DFT results

Compound  Symmetry  Method  Result
CsUTeO6  Imma  r²SCAN  principal component of the electric field gradient at the cesium site 1.56 ×10²¹ V/m²; Cs quadrupolar asymmetry parameter η_Q 0.49; modulus of the cesium nuclear quadrupole coupling e²Qq/h 0.130 MHz; highest nuclear quadrupole resonance frequency of cesium 0.027 MHz; principal component of the electric field gradient at the tellurium site 11.3 ×10²¹ V/m²; Te quadrupolar asymmetry parameter η_Q 0.13
monoclinic Ba3CaP2Cl2  Cm  r2SCAN+rVV10  principal component of the electric field gradient at the calcium site 2.74 ×10²¹ V/m²; Ca quadrupolar asymmetry parameter η_Q 0.11; modulus of the calcium nuclear quadrupole coupling e²Qq/h 2.70 MHz; highest nuclear quadrupole resonance frequency of calcium 0.579 MHz
tetragonal Tl2CuBr4  P4/mmm  r2SCAN+U+rVV10  principal component of the electric field gradient at the bromine site 24.9 ×10²¹ V/m²; Br quadrupolar asymmetry parameter η_Q 0.22; modulus of the bromine nuclear quadrupole coupling e²Qq/h 186 MHz; highest nuclear quadrupole resonance frequency of bromine 93.7 MHz
monoclinic Rh5Zn  C2/m  r²SCAN  principal component of the electric field gradient at the zinc site -0.42 ×10²¹ V/m²; Zn quadrupolar asymmetry parameter η_Q 0.12; modulus of the zinc nuclear quadrupole coupling e²Qq/h 1.25 MHz; highest nuclear quadrupole resonance frequency of zinc 0.374 MHz
monoclinic V8C3N2  C2/m  r²SCAN  principal component of the electric field gradient at the nitrogen site -0.49 ×10²¹ V/m²; N quadrupolar asymmetry parameter η_Q 0.81; modulus of the nitrogen nuclear quadrupole coupling e²Qq/h 0.244 MHz; highest nuclear quadrupole resonance frequency of nitrogen 0.233 MHz
monoclinic CsCrP2O7  P21/c  r2SCAN+U  principal component of the electric field gradient at the cesium site -10.0 ×10²¹ V/m²; Cs quadrupolar asymmetry parameter η_Q 0.91; modulus of the cesium nuclear quadrupole coupling e²Qq/h 0.831 MHz; highest nuclear quadrupole resonance frequency of cesium 0.162 MHz; principal component of the electric field gradient at the chromium site -0.68 ×10²¹ V/m²; Cr quadrupolar asymmetry parameter η_Q 0.28
monoclinic CsAuP2S7  C2/c  r2SCAN+rVV10  principal component of the electric field gradient at the cesium site 4.07 ×10²¹ V/m²; Cs quadrupolar asymmetry parameter η_Q 0.58; modulus of the cesium nuclear quadrupole coupling e²Qq/h 0.337 MHz; highest nuclear quadrupole resonance frequency of cesium 0.070 MHz; principal component of the electric field gradient at the phosphorus site -4.25 ×10²¹ V/m²; P quadrupolar asymmetry parameter η_Q 0.41
hexagonal Dy3WO6(BO3)  P63  r²SCAN  principal component of the electric field gradient at the tungsten site -26.1 ×10²¹ V/m²; W quadrupolar asymmetry parameter η_Q 0.00; principal component of the electric field gradient at the boron site 2.76 ×10²¹ V/m²; B quadrupolar asymmetry parameter η_Q 0.00; modulus of the boron nuclear quadrupole coupling e²Qq/h 2.71 MHz; highest nuclear quadrupole resonance frequency of boron 1.35 MHz